First-principles data

With DD-PBE0 on HSE06 geometries, we obtain for the (C<sub>N</sub> + C<sub>Si</sub>) complex in beta-trisilicon tetranitride (charge +2, spin 1/2, on the N site with 3 Si at a mean 1.73 Å, about Cs symmetry, nucleus: N with 1 C at 1.44 Å and 2 Si at 1.74 Å, 1.44 Å from the atom with the most spin) an isotropic ¹⁴N hfcc of -6.29 MHz, a ¹⁴N anisotropic hyperfine constant b (A∥ = a + 2b) of 2.18 MHz, a ¹⁴N NQCC of -3.97 MHz and an integrated spin magnetization in the atom's Voronoi volume of 0.036 electrons. Calculations on the (Sn<sub>Ga</sub> + V<sub>Ga</sub>) complex in gallium mononitride (charge -1, spin 1/2, about C1 symmetry, nucleus: N with 4 Ga at 1.94 to 1.96 Å, 2.97 Å from the atom with the most spin, the higher in isotropic coupling's size of 2 such) with PBEsol on HSE06 geometries yield an isotropic ¹⁴N hfcc of 4.09 MHz, a ¹⁴N anisotropic hyperfine constant b (A∥ = a + 2b) of 2.24 MHz, a ¹⁴N NQCC of -0.07 MHz and an integrated spin magnetization in the atom's Voronoi volume of 0.042 electrons. Calculations on interstitial N in wurtzite AlN (P63mc) (charge +2, spin 1/2, about C1 symmetry, nucleus: N with 1 N at 1.19 Å and 2 Al at 1.95 to 1.99 Å, part of the defect, 1.19 Å from the atom with the most spin) with DD-PBE0 on HSE06 geometries yield an isotropic ¹⁴N hfcc of 0.50 MHz, a ¹⁴N anisotropic hyperfine constant b (A∥ = a + 2b) of 17.4 MHz, a ¹⁴N NQCC of 5.21 MHz and an integrated spin magnetization in the atom's Voronoi volume of 0.265 electrons. Calculations on N on O's site next to a vacancy of Zn in wurtzite ZnO (P63mc) (charge 0, spin 1/2, about C1 symmetry, nucleus: N with 1 O at 1.37 Å and 2 Zn at 1.99 Å, part of the defect and with the most spin) with DD-PBE0 on HSE06 geometries (remark: this charge is never the stable one) yield an isotropic ¹⁴N hfcc of 40.3 MHz, a ¹⁴N anisotropic hyperfine constant b (A∥ = a + 2b) of 36.0 MHz, a ¹⁴N NQCC of -5.64 MHz and an integrated spin magnetization in the atom's Voronoi volume of 0.704 electrons. With DD-PBE0 on HSE06 geometries, we obtain for the (Ge<sub>Si</sub> + N<sub>Si</sub>) complex in elemental silicon (charge 0, spin 1/2, about C3v symmetry, nucleus: N with 3 Si at 1.84 Å, part of the defect, 3.09 Å from the atom with the most spin) (remark: sensitive to the k-mesh) an isotropic ¹⁴N hfcc of 40.1 MHz, a ¹⁴N anisotropic hyperfine constant b (A∥ = a + 2b) of 2.10 MHz, a ¹⁴N NQCC of -2.89 MHz and an integrated spin magnetization in the atom's Voronoi volume of 0.073 electrons. With PBEsol on HSE06 geometries, we obtain for N on C's site next to interstitial H in 4H-SiC (P63mc) (4H polytype, charge +1, spin 1/2, on the quasi-cubic site of C, about Cs symmetry, nucleus: N with 4 Si at 1.89 to 1.92 Å, part of the defect, 2.3 Å from the atom with the most spin) (remark: this charge is never the stable one) an isotropic ¹⁴N hfcc of 8.23 MHz, a ¹⁴N anisotropic hyperfine constant b (A∥ = a + 2b) of 1.02 MHz, a ¹⁴N NQCC of -0.14 MHz and an integrated spin magnetization in the atom's Voronoi volume of 0.021 electrons. Calculations on the (V<sub>O</sub> + V<sub>Si</sub>) complex in orthorhombic disilicon dinitride oxide (No. 36) (charge -3, spin 1/2, about C1 symmetry, nucleus: N with 2 Si at 1.61 to 1.62 Å, 3.77 Å from the atom with the most spin) with HSE yield an isotropic ¹⁴N hfcc of 3.92 MHz, a ¹⁴N anisotropic hyperfine constant b (A∥ = a + 2b) of 0.47 MHz, a ¹⁴N NQCC of -1.13 MHz, a η of 0.87, an integrated spin magnetization in the atom's Voronoi volume of 0.014 electrons and a site-projected net spin of s character (PAW sphere) of 0.001 electrons. Calculations on N on O's site next to interstitial H in rutile GeO2 (P42/mnm) (charge +1, spin 1/2, about Cs symmetry, nucleus: N with 3 Ge at 1.90 to 1.95 Å, part of the defect and with the most spin) with r2SCAN on HSE06 geometries (remark: in a test radical the isotropic part was over 25% off the all-electron value) yield an isotropic ¹⁴N hfcc of 61.5 MHz and a ¹⁴N anisotropic hyperfine constant b (A∥ = a + 2b) of 42.0 MHz. Calculations on the (Al<sub>Hf</sub> + N<sub>O</sub>) complex in monoclinic hafnium(IV) oxide (charge -1, spin 1/2, on the O site with 3 Hf at a mean 2.08 Å, about C1 symmetry, nucleus: N with 1 Al at 1.99 Å and 2 Hf at 2.17 to 2.20 Å, part of the defect and with the most spin) with PBEsol on HSE06 geometries (remark: this charge is never the stable one) yield an isotropic ¹⁴N hfcc of 16.4 MHz, a ¹⁴N anisotropic hyperfine constant b (A∥ = a + 2b) of 34.5 MHz, a ¹⁴N NQCC of 5.87 MHz and an integrated spin magnetization in the atom's Voronoi volume of 0.810 electrons. With DD-PBE0 on HSE06 geometries, we obtain for interstitial N in beta-Ga2O3 (C2/m) (charge +2, spin 1/2, about C1 symmetry, nucleus: N with 2 O at 1.30 to 1.35 Å and 1 Ga at 1.98 Å, part of the defect and with the most spin) an isotropic ¹⁴N hfcc of 45.2 MHz, a ¹⁴N anisotropic hyperfine constant b (A∥ = a + 2b) of 39.8 MHz, a ¹⁴N NQCC of 4.98 MHz and an integrated spin magnetization in the atom's Voronoi volume of 0.637 electrons. With DD-PBE0 on HSE06 geometries, we obtain for the point defect N<sub>O</sub> in bixbyite diindium trioxide (charge 0, spin 1/2, about C1 symmetry, nucleus: N with 4 In at 2.13 to 2.48 Å, part of the defect and with the most spin) an isotropic ¹⁴N hfcc of 22.6 MHz, a ¹⁴N anisotropic hyperfine constant b (A∥ = a + 2b) of 36.4 MHz, a ¹⁴N NQCC of 5.34 MHz and an integrated spin magnetization in the atom's Voronoi volume of 0.832 electrons. With DD-PBE0 on HSE06 geometries, we obtain for the (N<sub>O</sub> + Si<sub>Ga</sub>) complex in monoclinic indium gallium zinc oxide (No. 10) (Ga and Zn ordered in rows, charge +1, spin 1/2, on the O site with 2 Ga and 2 Zn at a mean 2.03 Å, about C1 symmetry, nucleus: N with 1 Si at 1.76 Å, 1 Ga at 1.99 Å and 1 Zn at 2.04 Å, part of the defect and with the most spin) an isotropic ¹⁴N hfcc of 32.9 MHz, a ¹⁴N anisotropic hyperfine constant b (A∥ = a + 2b) of 39.2 MHz, a ¹⁴N NQCC of 4.30 MHz and an integrated spin magnetization in the atom's Voronoi volume of 0.827 electrons. Calculations on the point defect V<sub>B</sub> in c-boron nitride (charge 0, spin 3/2, about Td symmetry, nucleus: N with 4 B at 1.56 to 1.58 Å, 2.45 Å from the atom with the most spin, mean of 12 alike) with DD-PBE0 on HSE06 geometries yield an isotropic ¹⁴N hfcc of 2.22 MHz, a ¹⁴N anisotropic hyperfine constant b (A∥ = a + 2b) of 0.84 MHz, a ¹⁴N NQCC of 0.20 MHz and an integrated spin magnetization in the atom's Voronoi volume of 0.038 electrons. Calculations on the point defect N<sub>i</sub> in m-zirconium(IV) oxide (charge 0, spin 1/2, about C1 symmetry, nucleus: N with 1 O at 1.38 Å and 3 Zr at 2.20 to 2.74 Å, part of the defect and with the most spin) with PBEsol on HSE06 geometries (remark: this charge is never the stable one) yield an isotropic ¹⁴N hfcc of 15.1 MHz, a ¹⁴N anisotropic hyperfine constant b (A∥ = a + 2b) of 32.4 MHz, a ¹⁴N NQCC of -5.38 MHz and an integrated spin magnetization in the atom's Voronoi volume of 0.620 electrons.